Simulation summary

La2Mg4IrAg (#38) by r2SCAN -> Im ε_inter at ħω = 0.5 eV 63, Im ε_inter at ħω = 0.75 eV 42, Im ε_inter at ħω = 1 eV 31, Im ε_inter at ħω = 1.25 eV 27, Im ε_inter at ħω = 1.5 eV 26, Im ε_inter at ħω = 2 eV 20
ScZr2TiCo2 (Ibam) by r2SCAN -> Im ε_inter at ħω = 0.5 eV 57, Im ε_inter at ħω = 0.75 eV 24, Im ε_inter at ħω = 1 eV 13, Im ε_inter at ħω = 1.25 eV 18, Im ε_inter at ħω = 1.5 eV 22, Im ε_inter at ħω = 2 eV 26
ScCu5Au6 (#65) by r2SCAN -> Im ε_inter at ħω = 3 eV 12, Im ε_inter at ħω = 5 eV 5.7
Sc4Pd3Pt2 (C2/m) by r2SCAN -> Im ε_inter at ħω = 0.5 eV 70, Im ε_inter at ħω = 0.75 eV 50, Im ε_inter at ħω = 1 eV 34, Im ε_inter at ħω = 1.25 eV 26, Im ε_inter at ħω = 1.5 eV 18, Im ε_inter at ħω = 2 eV 12
Ti3Fe2Cu (#123) by r2SCAN -> Im ε_inter at ħω = 3 eV 19, Im ε_inter at ħω = 5 eV 9.9
Nb4Zn (#69) by r2SCAN -> Im ε_inter at ħω = 3 eV 18, Im ε_inter at ħω = 5 eV 12
Ba3Sn4Bi4 (#71) by r2SCAN+rVV10 -> Im ε_inter at ħω = 3 eV 16, Im ε_inter at ħω = 5 eV 6.4
Ca2LaRhPt2Pb3 (#38) by r2SCAN -> Im ε_inter at ħω = 0.5 eV 43, Im ε_inter at ħω = 0.75 eV 29, Im ε_inter at ħω = 1 eV 24, Im ε_inter at ħω = 1.25 eV 29, Im ε_inter at ħω = 1.5 eV 24, Im ε_inter at ħω = 2 eV 19
Y2Cu (Pnma) by r2SCAN -> Im ε_inter at ħω = 0.5 eV 49, Im ε_inter at ħω = 0.75 eV 30, Im ε_inter at ħω = 1 eV 31, Im ε_inter at ħω = 1.25 eV 25, Im ε_inter at ħω = 1.5 eV 23, Im ε_inter at ħω = 2 eV 16
Sr4PdPt (#123) by r2SCAN -> Im ε_inter at ħω = 0.5 eV 39, Im ε_inter at ħω = 0.75 eV 30, Im ε_inter at ħω = 1 eV 27, Im ε_inter at ħω = 1.25 eV 28, Im ε_inter at ħω = 1.5 eV 26, Im ε_inter at ħω = 2 eV 12
SmZnTl (#194) by r2SCAN -> Im ε_inter at ħω = 3 eV 14, Im ε_inter at ħω = 5 eV 8.4
Mg5CuAg2 (Pbam) by r2SCAN -> Im ε_inter at ħω = 3 eV 5.7, Im ε_inter at ħω = 5 eV 1.6
ullmannite-type PdSbTe by r2SCAN -> Im ε_inter at ħω = 3 eV 17, Im ε_inter at ħω = 5 eV 5.5
Mn2Pd4GaSb (#166) by r2SCAN -> Im ε_inter at ħω = 0.5 eV 77, Im ε_inter at ħω = 0.75 eV 52, Im ε_inter at ħω = 1 eV 28, Im ε_inter at ħω = 1.25 eV 18, Im ε_inter at ħω = 1.5 eV 12, Im ε_inter at ħω = 2 eV 9.1
CaRhZn2Ga (#44) by r2SCAN -> Im ε_inter at ħω = 0.5 eV 113, Im ε_inter at ħω = 0.75 eV 52, Im ε_inter at ħω = 1 eV 30, Im ε_inter at ħω = 1.25 eV 22, Im ε_inter at ħω = 1.5 eV 16, Im ε_inter at ħω = 2 eV 11
ScZr2NiAg2Al3 (Amm2) by r2SCAN -> Im ε_inter at ħω = 0.5 eV 60, Im ε_inter at ħω = 0.75 eV 42, Im ε_inter at ħω = 1 eV 37, Im ε_inter at ħω = 1.25 eV 31, Im ε_inter at ħω = 1.5 eV 23, Im ε_inter at ħω = 2 eV 18
LiZnGe (P-6m2) by r2SCAN -> Im ε_inter at ħω = 3 eV 22, Im ε_inter at ħω = 5 eV 8.1
AgAu3Ga (#11) by r2SCAN -> Im ε_inter at ħω = 0.5 eV 92, Im ε_inter at ħω = 0.75 eV 54, Im ε_inter at ħω = 1 eV 34, Im ε_inter at ħω = 1.25 eV 21, Im ε_inter at ħω = 1.5 eV 19, Im ε_inter at ħω = 2 eV 13
SrTe3 (#123) by r2SCAN+rVV10 -> Im ε_inter at ħω = 0.5 eV 3.4, Im ε_inter at ħω = 0.75 eV 0.91, Im ε_inter at ħω = 1 eV 0.39, Im ε_inter at ħω = 1.25 eV 0.21, Im ε_inter at ħω = 1.5 eV 0.14, Im ε_inter at ħω = 2 eV 0.63
Ni9Ge4B2 (#121) by r2SCAN -> Im ε_inter at ħω = 0.5 eV 56, Im ε_inter at ħω = 0.75 eV 41, Im ε_inter at ħω = 1 eV 36, Im ε_inter at ħω = 1.25 eV 32, Im ε_inter at ħω = 1.5 eV 27, Im ε_inter at ħω = 2 eV 20
Ni6Si2B (#189) by r2SCAN -> Im ε_inter at ħω = 0.5 eV 31, Im ε_inter at ħω = 0.75 eV 27, Im ε_inter at ħω = 1 eV 23, Im ε_inter at ħω = 1.25 eV 21, Im ε_inter at ħω = 1.5 eV 20, Im ε_inter at ħω = 2 eV 21
V11Pt (#71) by r2SCAN -> Im ε_inter at ħω = 0.5 eV 88, Im ε_inter at ħω = 0.75 eV 48, Im ε_inter at ħω = 1 eV 43, Im ε_inter at ħω = 1.25 eV 35, Im ε_inter at ħω = 1.5 eV 32, Im ε_inter at ħω = 2 eV 24
YAlB4 (#65) by r2SCAN -> Im ε_inter at ħω = 0.5 eV 70, Im ε_inter at ħω = 0.75 eV 38, Im ε_inter at ħω = 1 eV 20, Im ε_inter at ħω = 1.25 eV 16, Im ε_inter at ħω = 1.5 eV 15, Im ε_inter at ħω = 2 eV 9.7
Ba2GaSi (#38) by r2SCAN -> Im ε_inter at ħω = 0.5 eV 8.2, Im ε_inter at ħω = 0.75 eV 9.2, Im ε_inter at ħω = 1 eV 14, Im ε_inter at ħω = 1.25 eV 12, Im ε_inter at ħω = 1.5 eV 12, Im ε_inter at ħω = 2 eV 12
YRu2Zn2C (#123) by r2SCAN -> Im ε_inter at ħω = 0.5 eV 25, Im ε_inter at ħω = 0.75 eV 32, Im ε_inter at ħω = 1 eV 38, Im ε_inter at ħω = 1.25 eV 21, Im ε_inter at ħω = 1.5 eV 17, Im ε_inter at ħω = 2 eV 18
GdTl (#123) by r2SCAN -> Im ε_inter at ħω = 0.5 eV 40, Im ε_inter at ħω = 0.75 eV 36, Im ε_inter at ħω = 1 eV 29, Im ε_inter at ħω = 1.25 eV 19, Im ε_inter at ħω = 1.5 eV 19, Im ε_inter at ħω = 2 eV 20
BaPdAl4 (#63) by r2SCAN -> Im ε_inter at ħω = 3 eV 11, Im ε_inter at ħω = 5 eV 5.5
Au3Al2 (Pnma) by r2SCAN -> Im ε_inter at ħω = 3 eV 11, Im ε_inter at ħω = 5 eV 4.8
ZrRh3Ge2 (#194) by r2SCAN -> Im ε_inter at ħω = 0.5 eV 36, Im ε_inter at ħω = 0.75 eV 25, Im ε_inter at ħω = 1 eV 28, Im ε_inter at ħω = 1.25 eV 21, Im ε_inter at ħω = 1.5 eV 22, Im ε_inter at ħω = 2 eV 15
Co2NiSb6 (#162) by r2SCAN -> Im ε_inter at ħω = 3 eV 20, Im ε_inter at ħω = 5 eV 6.6
CaMgAg (#12) by r2SCAN -> Im ε_inter at ħω = 3 eV 2.8, Im ε_inter at ħω = 5 eV 2.7
DyTiGe (P4/nmm) by r2SCAN -> Im ε_inter at ħω = 3 eV 12, Im ε_inter at ħω = 5 eV 8.2